Simulation summary

Compound; System; Functional; Remark; Solute segregation energy at the as-cleaved fracture surface, no redistribution to more stable sites, relative to a substitutional site in bulk Cu (negative means attraction to the surface) [eV]
Pb at the fcc Cu Σ9 (221)[1-10] symmetric tilt GB; A = 0.77 nm² per solute; r2SCAN meta-GGA; not checked against measurements; -2.33